| formula | case | theory | remark | result |
|---|---|---|---|---|
| Al on Si's site with added H near the interface of nitrided SiO2 on the polar faces of 4H-SiC | interface 1 of nitrided SiO2 on Si-face 4H-SiC (0001), 5.8 Å into the 4H-SiC | DFT-HSE06 | one site in one model | total spin magnetic moment (q = +1) 1 μB; Hirshfeld spin on the main spin-bearing atom, C, q = +1 0.27 μB |
| H-decorated V_N near the interface between Al2SiO5 and GaN(0001) | at a depth of 1.5 Å in GaN, measured from interface 1 between its Ga face (0001) and Al2SiO5 | DFT-HSE06 | one site in one model; the passivant doesn't stay bonded at the defect; its depth differs with its charge | total spin magnetic moment (q = +2) 0.00 μB; H–O bond length, the shortest bond of the H atom, in charge state +2 1.089 Å; IAO charge of the H atom, charge state +2 0.38 e |
| Te vacancy filled by OH in a freestanding 2H-WTe2 monolayer | - | DFT-HSE06 | the same atoms are lower as another defect; such sites, shapes and spins missed their lab check | net spin polarization N_↑ − N_↓ in the +1 charge state 0.0 μB; net spin polarization N_↑ − N_↓ in the 0 charge state 1 μB |
| V_GaH_2 complex near the Al2O3/GaN(0001) interface | at a depth of 0.8 Å in GaN, measured from interface 1 between its Ga face (0001) and Al2O3 | DFT-HSE06 | one site in one model | total spin magnetic moment (q = 0) 1 μB; Hirshfeld spin on the main spin-bearing atom, N, q = 0 0.76 μB |
| a regular As-As bond with added O near the interface of Al2O3 on As-terminated GaAs(001) | 1.0 Å into the GaAs from interface 1, the upper As-terminated (001) face of GaAs against Al2O3 | DFT-HSE06 | one site in one model; the passivant doesn't stay bonded at the defect; the defect moves or rebonds away from this site | total spin magnetic moment (q = +2) 0.00 μB; O–Al bond length, the shortest bond of the O atom, in charge state +2 1.703 Å; IAO charge of the O atom, charge state +2 -0.89 e |
| Si dangling bond (backed by two Si and one Ge) with As in place of the Si near the interface of SiO2 on Si0.5Ge0.5(001) strained to Si | within Si0.5Ge0.5, 0.8 Å from interface no. 2 | DFT-HSE06 | one site in one model | total spin magnetic moment (q = 0) 0.00 μB; As–Si bond length, the shortest bond of the As atom, in charge state 0 2.429 Å; IAO charge of the As atom, charge state 0 -0.14 e |
| interstitial H in the HfO2/Ge(001) interface region | 7.0 Å on the Ge side of interface 1, the top Ge(001) face under HfO2, coordinated by 2 Ge at charge +1 and by 1 Ge at charge -1 | DFT-HSE06 | one site in one model | total spin magnetic moment (q = +1) 0.00 μB; H–Ge bond length, the shortest bond of the H atom, in charge state +1 1.655 Å; IAO charge of the H atom, charge state +1 -0.10 e |
| As dangling bond (backed by one As, one Ga and one In) with added OH near the interface of Al2O3 on As-terminated In0.5Ga0.5As(001) | 1.3 Å from interface 2 on the In0.5Ga0.5As side, bottom As-terminated In0.5Ga0.5As(001) surface in contact with Al2O3 | DFT-HSE06 | one site in one model; the passivant doesn't stay bonded at the defect; the defect moves or rebonds away from this site; its depth differs with its charge | total spin magnetic moment (q = -2) 0.00 μB |
| V_Ge near the interface of a pseudomorphic Ge film on Si(001) | 3.6 Å from interface 1 into the Ge, bonded to 4 Ge atoms | DFT-HSE06 | one site in one model | total spin magnetic moment (q = -1) 1 μB; shortest Ge–Ge internuclear distance across the vacancy with defect charge q = -1 2.79 Å; Hirshfeld spin on the main spin-bearing atom, Ge, q = -1 0.16 μB |
| added gallium atom in amorphous SiOₓ at x = 1.75 | charge state +3, averaged over the lowest-energy site in each cell | DFT-r2SCAN | the glass is a bond-switching model | net magnetic moment (spin) 0.0 μB |
| In replacing Si near the interface of an amorphous SiO2 layer on amorphous InGaZnO4 | interface 1, depth 1.4 Å into a-SiO2, 4 oxygen neighbors | DFT-HSE06 | one site in one model | total spin magnetic moment (q = 0) 1 μB; In–O bond length, the shortest bond of the In atom, in charge state 0 1.938 Å; IAO charge of the In atom, charge state 0 1.28 e; Hirshfeld spin on the main spin-bearing atom, O, q = 0 0.54 μB |
| H at an interstitial site near the interface of h-BN on monolayer WSe2 | 3.3 Å into the h-BN from interface 2, bonded to 1 N at charge +1, bonded to 2 B at charge -1 | HSE06+D3(BJ) | one site in one model | total spin magnetic moment (q = -1) 0.00 μB; H–B bond length, the shortest bond of the H atom, in charge state -1 1.353 Å; IAO charge of the H atom, charge state -1 -0.04 e |
| Ga replacing one Sn atom in isolated 1L puckered SnSe | - | DFT-HSE06 | such sites, shapes and spins missed their lab check | net spin polarization N_↑ − N_↓ in the -1 charge state 0.0 μB; Ga–Se bond length to the nearest neighbor (q = -1) 2.77 Å; Bader partial charge on the Ga atom, cell charge -1 0.55 e |
| Si on Al's site near the interface of amorphous Al2O3 on amorphous InGa3Zn2O8 | 0.3 Å into the amorphous InGa3Zn2O8 from interface 1, at a site bonded to 5 O | DFT-HSE06 | one site in one model | total spin magnetic moment (q = +1) 0.00 μB; Si–O bond length, the shortest bond of the Si atom, in charge state +1 1.628 Å; IAO charge of the Si atom, charge state +1 1.75 e |
| In interstitial near the amorphous HfO2/amorphous In3GaZn2O8 interface | 1.0 Å into the amorphous HfO2 from interface 1, bonded to 4 O at charge +3, bonded to 1 In + 3 O at charge +1 | DFT-HSE06 | one site in one model | total spin magnetic moment (q = +2) 1 μB; In–O bond length, the shortest bond of the In atom, in charge state +2 2.019 Å; IAO charge of the In atom, charge state +2 0.86 e; Hirshfeld spin on the main spin-bearing atom, In, q = +2 0.39 μB |
| O_i near the m-HfO2(001)/a-SiO2 interface | 2.1 Å into the monoclinic HfO2 from interface 1, bonded to 1 O at charge +2, bonded to 1 Hf + 2 Si at charge -2 | DFT-HSE06 | one site in one model; the defect moves or rebonds away from this site; its depth differs with its charge | total spin magnetic moment (q = +2) 2 μB; nearest-neighbor distance of the O atom, to O, charge state +2 1.190 Å; IAO charge of the O atom, charge state +2 0.04 e; Hirshfeld spin on the main spin-bearing atom, O, q = +2 1.00 μB |
| one Cl atom on free-standing graphene with a divacancy whose 4 rim atoms are replaced by N and O in turn | at the point of landing | HSE06-D3(BJ) on r²SCAN+rVV10 geometries | - | net spin moment 1 μB |
| Cu on Ga's site with added H near the interface of amorphous HfO2 on amorphous InGaZnO4 | 3.1 Å into the amorphous InGaZnO4 from interface 1 | DFT-HSE06 | one site in one model | total spin magnetic moment (q = +1) 0.00 μB |
| Hf replacing Ga near the interface of an amorphous HfO2 layer on amorphous InGa3Zn2O8 | interface 1, depth 1.3 Å into a-InGa3Zn2O8, 5 oxygen neighbors | DFT-HSE06 | one site in one model | total spin magnetic moment (q = +1) 0.00 μB; Hf–O bond length, the shortest bond of the Hf atom, in charge state +1 2.017 Å; IAO charge of the Hf atom, charge state +1 1.53 e |
| O vacancy with added H near the SiO2/Si(001) interface | d_int = 0.5 Å (in a-SiO2, from interface #1) | DFT-HSE06 | one site in one model | total spin magnetic moment (q = -1) 0.00 μB; H–Si bond length, the shortest bond of the H atom, in charge state -1 1.506 Å; IAO charge of the H atom, charge state -1 -0.16 e |
| a Si vacancy near the interface of HfO2/SiO2 on Si0.75Ge0.25(001) strained to Si | 4.5 Å into the Si0.75Ge0.25 from interface 4, the lower (001) face of Si0.75Ge0.25 against SiO2, at a site bonded to 1 Ge + 3 Si | DFT-HSE06 | one site in one model | total spin magnetic moment (q = -1) 1 μB; minimum cross-vacancy Si-Ge distance, q = -1 2.93 Å; Hirshfeld spin on the main spin-bearing atom, Si, q = -1 0.29 μB |
| H interstitial near the interface between HfO2 and Ga-terminated GaAs(001) | 5.4 Å into the GaAs from interface 2, the lower cation-terminated (001) face of GaAs against HfO2, bonded to 1 As + 1 Ga at charge +1, bonded to 1 Ga at charge -1 | DFT-HSE06 | one site in one model | total spin magnetic moment (q = +1) 0.00 μB; H–As bond length, the shortest bond of the H atom, in charge state +1 1.530 Å; IAO charge of the H atom, charge state +1 -0.05 e |
| single O atom on free-standing monolayer 1H-WSe2 with two Se vacancies, one per face, as close together as possible | at the transition state for permeation | rev-vdW-DF2 on r²SCAN+rVV10 geometries | bonds of the sheet break open | net spin moment 2 μB |
| Ni_W+V_Se defect complex in free-standing 2H-WSe2 single layer | - | DFT-HSE06 | such sites, shapes and spins missed their lab check | net spin polarization N_↑ − N_↓ in the +1 charge state 1 μB; Ni–Se bond length to the nearest neighbor (q = +1) 2.33 Å; Bader partial charge on the Ni atom, cell charge +1 0.31 e; net spin polarization N_↑ − N_↓ in the 0 charge state 0.0 μB; Ni–Se bond length to the nearest neighbor (q = 0) 2.31 Å; Bader partial charge on the Ni atom, cell charge 0 0.32 e |
| In vacancy close to the interface between Al2O3 and the In-terminated InP(001) surface | IF 1, upper cation-terminated (001) InP face against Al2O3, depth 1.2 Å in InP, NN: 2 O, 2 P | DFT-HSE06 | one site in one model; the defect moves or rebonds away from this site | total spin magnetic moment (q = 0) 1 μB; minimum cross-vacancy O-P distance, q = 0 1.58 Å; Hirshfeld spin on the main spin-bearing atom, In, q = 0 0.37 μB |
| single CO molecule on freestanding single-layer 1H-MoS2 with a V_MoS6 vacancy complex (one Mo and all six neighbouring S removed) | noncovalently adsorbed | rev-vdW-DF2 on r²SCAN+rVV10 geometries | the molecule can also react with the sheet | net spin moment 6 μB |
| V_Al near the SiO2/Al0.25Ga0.75N interface on the polar faces of Al0.25Ga0.75N | 1.4 Å into Al0.25Ga0.75N from interface 2, N-polarity (000-1) face of Al0.25Ga0.75N touching SiO2, 4 bonds to N | DFT-HSE06 | one site in one model; the defect moves or rebonds away from this site | total spin magnetic moment (q = 0) 1 μB; shortest N–N internuclear distance across the vacancy with defect charge q = 0 1.38 Å; Hirshfeld spin on the main spin-bearing atom, N, q = 0 0.58 μB |
| O vacancy near the interface of a Hf0.5Zr0.5O2 and SiO2 bilayer on Si(001), Hf0.5Zr0.5O2 outermost | 1.1 Å into the amorphous Hf0.5Zr0.5O2 from interface 2, the first interface of SiO2 with Hf0.5Zr0.5O2, at a site bonded to 1 Hf + 2 Zr | DFT-HSE06 | one site in one model | total spin magnetic moment (q = +1) 1 μB; minimum cross-vacancy Hf-Zr distance, q = +1 3.38 Å; Hirshfeld spin on the main spin-bearing atom, Hf, q = +1 0.28 μB |
| H-decorated O vacancy near the interface of amorphous Al2O3 on amorphous SiO2 | d_int = 2.6 Å (in a-Al2O3, from interface #1) | DFT-HSE06 | one site in one model; the passivant doesn't stay bonded at the defect; its depth differs with its charge | total spin magnetic moment (q = +3) 0.00 μB; H–O bond length, the shortest bond of the H atom, in charge state +3 1.005 Å; IAO charge of the H atom, charge state +3 0.41 e |
| near-interface N vacancy in Si3N4/Si(111) | interface 1, depth 4.5 Å into a-Si3N4, 3 silicon neighbors | DFT-HSE06 | one site in one model | total spin magnetic moment (q = 0) 1 μB; shortest Si–Si internuclear distance across the vacancy with defect charge q = 0 2.49 Å; Hirshfeld spin on the main spin-bearing atom, Si, q = 0 0.27 μB |
| single N atom on free-standing monolayer 1H-WS2 with two S vacancies, one per face, as close together as possible | at the point of landing | rev-vdW-DF2 on r²SCAN+rVV10 geometries | - | net spin moment 1 μB |
| Ge vacancy near the interface between SiO2 and relaxed Si0.25Ge0.75(001) | 4.7 Å deep in Si0.25Ge0.75 from interface 2, site coordinated by 3 Ge and 1 Si | DFT-HSE06 | one site in one model | total spin magnetic moment (q = -4) 0.00 μB; shortest Ge–Ge internuclear distance across the vacancy with defect charge q = -4 3.03 Å |